DFT results

Q: What does DFT-HSE06 give for K3AuN6 (space group P-3m1)?
A: The calculated smallest direct gap is 3.02 eV.

Q: What does HSEsol give for Ba3LaAs3 (space group R3c)?
A: The V/N is 32.5 Å^3/atom.